First-principles data

gas-phase dissociative electron attachment e⁻ + TaCl5(NCMe) → TaCl4(NCMe)⁻ (rearranged) + Cl, NCMe: acetonitrile
functional: ωB97M-V//ωB97X-D3(BJ)
remark: not checked against measurements
0 K thermochemical limit for the reaction: 0.81 eV

gas-phase ion-pair formation e⁻ + Co(C2Me2)(CO)2(NO) → Co(C2Me2)(CO)(NO)⁻ + CO⁺ + e⁻, C2Me2: 2-butyne
functional: r2SCAN-D4//ωB97X-D3(BJ)
remark: not checked against measurements; the double hybrid and the other functionals disagree
0 K thermochemical limit for the reaction: 14.12 eV

gas-phase EI fragmentation pathway SeCl(NiPr<sub>2</sub>) + e⁻ → [SeCl]⁺ + NiPr<sub>2</sub> + 2e⁻
functional: ωB97M-V//ωB97X-D3(BJ)
remark: not checked against measurements
0 K thermochemical limit for the reaction: 11.62 eV

gas-phase dissociative ionization e⁻ + MgCp(SiMe3) → MgCp + SiMe3⁺ + 2 e⁻
functional: PBE0-D3(BJ)//ωB97X-D3(BJ)
remark: not checked against measurements
0 K thermochemical limit for the reaction: 8.59 eV

gas-phase dissociative ionization e⁻ + Cu(NMe2)2 → Cu(NMe2) + NMe2⁺ (rearranged) + 2 e⁻
functional: PBE0-D3(BJ)//ωB97X-D3(BJ)
remark: not checked against measurements
0 K thermochemical limit for the reaction: 8.55 eV

gas-phase dissociative electron attachment e⁻ + BMe3(PMe3) → BMe2(PMe3) + CH3⁻
functional: CCSD(T)//ωB97X-D3(BJ)
remark: not checked against measurements
0 K thermochemical limit for the reaction: 3.58 eV

the gas-phase dissociative ionization e⁻ + GaCl(NMe2)2 → GaCl(NMe2) + NMe2⁺ (rearranged) + 2 e⁻
functional: r2SCAN-D4//ωB97X-D3(BJ)
remark: not checked against measurements
0 K thermochemical limit for the reaction: 8.81 eV

gas-phase dissociative ionization e⁻ + NbMe5 → NbMe4⁺ + CH3 + 2 e⁻
functional: CCSD(T)//ωB97X-D3(BJ)
remark: not checked against measurements
0 K thermochemical limit for the reaction: 8.20 eV

gas-phase dissociative ionization e⁻ + YEt2(OH) → YEt(OH) + C2H5⁺ + 2 e⁻
functional: CCSD(T)//ωB97X-D3(BJ)
remark: not checked against measurements
0 K thermochemical limit for the reaction: 10.82 eV

the gas-phase dissociative electron attachment e⁻ + Nb(SiMe3)F4 → Nb(SiMe3)F3 + F⁻
functional: PBE0-D3(BJ)//ωB97X-D3(BJ)
remark: not checked against measurements
0 K thermochemical limit for the reaction: 2.02 eV

gas-phase ion-pair formation e⁻ + ZnCl2(NCMe) → ZnCl(NCMe)⁺ + Cl⁻ + e⁻, NCMe: acetonitrile
functional: CCSD(T)//ωB97X-D3(BJ)
remark: not checked against measurements
0 K thermochemical limit for the reaction: 6.87 eV

the gas-phase ion-pair formation e⁻ + Mg(OH)(Me-amd) → Mg(Me-amd)⁺ + OH⁻ + e⁻, Me-amd: N,N'-dimethylacetamidinato
functional: B2GP-PLYP-D3(BJ)//ωB97X-D3(BJ)
remark: not checked against measurements
0 K thermochemical limit for the reaction: 8.93 eV

the gas-phase ion-pair formation e⁻ + Cu(nacnac)(PF3) → Cu(PF3)⁻ + nacnac⁺ (rearranged) + e⁻, nacnac: N,N'-dimethyl-2,4-pentanediiminato
functional: B2GP-PLYP-D3(BJ)//ωB97X-D3(BJ)
remark: not checked against measurements
0 K thermochemical limit for the reaction: 7.91 eV

gas-phase dissociative ionization e⁻ + CuCp(OH2) → CuCp + H2O⁺ + 2 e⁻
functional: CCSD(T)//ωB97X-D3(BJ)
remark: not checked against measurements
0 K thermochemical limit for the reaction: 13.50 eV

the gas-phase ion-pair formation e⁻ + Te(NH2)(OtBu) → Te(OtBu)⁺ + NH2⁻ + e⁻
functional: r2SCAN-D4//ωB97X-D3(BJ)
remark: not checked against measurements
0 K thermochemical limit for the reaction: 9.51 eV

the gas-phase dissociative electron attachment e⁻ + AsMe2(OSiMe3) → AsMe(OSiMe3) + CH3⁻
functional: B2GP-PLYP-D3(BJ)//ωB97X-D3(BJ)
remark: not checked against measurements
0 K thermochemical limit for the reaction: 2.70 eV

gas-phase ion-pair formation e⁻ + MnCp(CO)2(OH2) → MnCp(CO)(OH2)⁻ (as loosely held pieces) + CO⁺ + e⁻
functional: ωB97M-V//ωB97X-D3(BJ)
remark: not checked against measurements; the double hybrid and the other functionals disagree; spin-contaminated
0 K thermochemical limit for the reaction: 14.71 eV

gas-phase ion-pair formation e⁻ + Cu(nacnac)(OH2) → Cu(OH2)⁻ (as loosely held pieces) + nacnac⁺ (rearranged) + e⁻, nacnac: N,N'-dimethyl-2,4-pentanediiminato
functional: B2GP-PLYP-D3(BJ)//ωB97X-D3(BJ)
remark: not checked against measurements
0 K thermochemical limit for the reaction: 6.89 eV

gas-phase ion-pair formation e⁻ + BMe2(OPh) → BMe(OPh)⁺ + CH3⁻ + e⁻
functional: PBE0-D3(BJ)//ωB97X-D3(BJ)
remark: not checked against measurements
0 K thermochemical limit for the reaction: 10.16 eV

gas-phase dissociative electron attachment e⁻ + BBr3(NHMe2) → BBr2(NHMe2)⁻ + Br
functional: ωB97M-V//ωB97X-D3(BJ)
remark: not checked against measurements
0 K thermochemical limit for the reaction: 3.69 eV

gas-phase ion-pair formation e⁻ + Y(OH)(OEt)2 → Y(OEt)2⁺ + OH⁻ + e⁻
functional: B2GP-PLYP-D3(BJ)//ωB97X-D3(BJ)
remark: not checked against measurements
0 K thermochemical limit for the reaction: 8.87 eV

the gas-phase dissociative ionization e⁻ + As(NH2)(NHtBu)2 → As(NH2)(NHtBu)⁺ + NHtBu + 2 e⁻
functional: r2SCAN-D4//ωB97X-D3(BJ)
remark: not checked against measurements
0 K thermochemical limit for the reaction: 8.41 eV

the gas-phase dissociative ionization e⁻ + ScCl2(OSiMe3) → ScCl(OSiMe3) + Cl⁺ + 2 e⁻
functional: B2GP-PLYP-D3(BJ)//ωB97X-D3(BJ)
remark: not checked against measurements
0 K thermochemical limit for the reaction: 18.17 eV

gas-phase dissociative ionization e⁻ + La(NH2)(NEtMe)2 → La(NEtMe)2⁺ (rearranged) + NH2 + 2 e⁻
functional: B2GP-PLYP-D3(BJ)//ωB97X-D3(BJ)
remark: not checked against measurements
0 K thermochemical limit for the reaction: 8.41 eV